Q: What does MACE-MPA-0 (machine-learned potential) give for a Co atom occupying a Cr lattice site in WMo3CrC5 (Amm2) (1 of 5 replaced)?
A: The substitution energy is 1.02 eV.

Q: What does PBEsol give for a Cd atom occupying a Mn lattice site in V3CrMn (C2/c) (1 of 6 replaced)?
A: The substitution energy is 2.83 eV.

Task: estimate the HSE06+D3(BJ) result for a Sc atom occupying a Ta lattice site in TaNb2MoS8 (P-6m2) (1 of 4 replaced) (remark: doubtful: it includes the strain energy of another functional's geometry).
Answer: substitution energy -0.35 eV

Task: estimate the MACE-MPA-0 (machine-learned potential) result for a Mn atom occupying a Cu lattice site in YCuBC (P4/nmm) (1 of 8 replaced).
Answer: substitution energy -0.44 eV

Q: What does MACE-MPA-0 (machine-learned potential) give for Ga substituting for Pt in Pt2Al3 (P-3m1) (1 in 18)?
A: The substitution energy is 2.70 eV.

Q: What does PET-OMat-S (machine-learned potential) give for a Na atom occupying a Zr lattice site in Mg2ScZrAu2Ag2 (P-4m2) (1 of 4 replaced)?
A: The substitution energy is 0.61 eV.

Task: estimate the rev-vdW-DF2 result for As substituting for Se in W2SSeTe2 (P3m1) (1 in 4).
Answer: substitution energy 1.34 eV

Task: estimate the PBEsol result for V substituting for Zr in L12 ZrAl3 (Pm-3m) (1 in 8) (remark: doubtful).
Answer: substitution energy 1.70 eV

Task: estimate the HSE06 result for a P atom occupying a N lattice site in Hf6NO (P-31c) (1 of 4 replaced) (remark: doubtful: it includes the strain energy of another functional's geometry).
Answer: substitution energy 2.23 eV

Q: What does PET-MAD-S 1.6 (machine-learned potential) give for Ge substituting for V in V3Co (Pm-3n) (1 in 24)?
A: The substitution energy is 0.06 eV.

Q: What does HSE06 give for an Ag atom occupying an In lattice site in Hf2Nb2In (I4/mmm) (1 of 5 replaced)?
A: The substitution energy is 0.60 eV.

Q: What does HSE06 give for a Fe atom occupying a Mn lattice site (4-fold site) in Mn5NiS8 (I-4m2) (1 of 10 replaced) (remark: doubtful: it includes the strain energy of another functional's geometry)?
A: The substitution energy is -0.04 eV.

Task: estimate the r2SCAN result for a Lu atom occupying a Sc lattice site (site 1 of 3) in MgSc5 (P-6m2) (1 of 20 replaced).
Answer: substitution energy 0.08 eV

Task: estimate the PET-OMat-S (machine-learned potential) result for a Mg atom occupying an Y lattice site in rock-salt YN (1 of 16 replaced).
Answer: substitution energy 3.27 eV

Q: What does SCAN+rVV10 give for Re substituting for Cd in wurtzite CdS (P63mc) (1 in 18) (remark: doubtful: it includes the strain energy of another functional's geometry)?
A: The substitution energy is 4.57 eV.

Task: estimate the HSE06 result for As substituting for Ru in Ru2Al3 (I4/mmm) (1 in 10).
Answer: substitution energy 3.29 eV

Task: estimate the r²SCAN+rVV10 result for a Hf atom occupying a La lattice site in SrLa2S2F4 (I4/mmm) (1 of 10 replaced).
Answer: substitution energy 3.59 eV

Task: estimate the rev-vdW-DF2 result for a Co atom occupying a Ni lattice site in Hf2TiNi4Si4 (Immm) (1 of 12 replaced) (remark: doubtful: it includes the strain energy of another functional's geometry).
Answer: substitution energy 0.07 eV

Q: What does PBEsol give for a C atom occupying a B lattice site (6-fold site) in IrB3 (P63/mmc) (1 of 54 replaced)?
A: The substitution energy is 2.33 eV.

Task: estimate the vdW-DF-cx result for a Pt atom occupying a Si lattice site in MgSiO3 post-perovskite (1 of 6 replaced) (remark: doubtful: it includes the strain energy of another functional's geometry).
Answer: substitution energy 6.81 eV

Q: What does HSE06 give for a W atom occupying a Sn lattice site in IrSn (P-3m1) (1 of 18 replaced) (remark: doubtful: it includes the strain energy of another functional's geometry)?
A: The substitution energy is 1.34 eV.

Task: estimate the SevenNet-0 (machine-learned potential) result for a Sb atom occupying an As lattice site in MgSiPAs (I212121) (1 of 10 replaced).
Answer: substitution energy 0.70 eV

Task: estimate the PBEsol result for Hf substituting for V in MgCu2V2O8 (C2/m) (1 in 4) (remark: not the ground state; doubtful).
Answer: substitution energy -1.38 eV

Task: estimate the PET-OMat-S (machine-learned potential) result for Sn substituting for In in Zr3InC (Cmcm) (1 in 6).
Answer: substitution energy -0.67 eV

Task: estimate the LDA result for a P atom occupying a S lattice site (site 6 of 8) in ordered Cd0.125Zn0.875S (Pm) (1 of 16 replaced) (remark: doubtful: it includes the strain energy of another functional's geometry).
Answer: substitution energy 2.37 eV

Task: estimate the MACE-MPA-0 (machine-learned potential) result for a Fe atom occupying a Pd lattice site (site 1 of 3) in Pd3Ni (C2/m) (1 of 24 replaced).
Answer: substitution energy -0.47 eV

Task: estimate the PBEsol result for an In atom occupying a Sc lattice site in Sc2BiSe (R-3m) (1 of 14 replaced).
Answer: substitution energy 2.53 eV

Task: estimate the r2SCAN result for Ni at a substitutional site in Ta (Im-3m) (1 of 32 replaced).
Answer: substitution energy 0.15 eV

Q: What does r2SCAN give for a Zr atom occupying a Pu lattice site in PuH3 (P-3m1) (1 of 12 replaced) (remark: doubtful: it includes the strain energy of another functional's geometry)?
A: The substitution energy is 0.88 eV.

Q: What does optB88-vdW give for a Se atom occupying a P lattice site in MgHgSn2P4 (I-4) (1 of 16 replaced) (remark: doubtful: it includes the strain energy of another functional's geometry)?
A: The substitution energy is -0.09 eV.

Task: estimate the r2SCAN result for a Ge atom occupying an As lattice site in La5In2As (I4/mcm) (1 of 4 replaced).
Answer: substitution energy 1.02 eV

Task: estimate the SevenNet-0 (machine-learned potential) result for Ir substituting for Ru in Nb6MoRu (I4/mmm) (1 in 4).
Answer: substitution energy -0.53 eV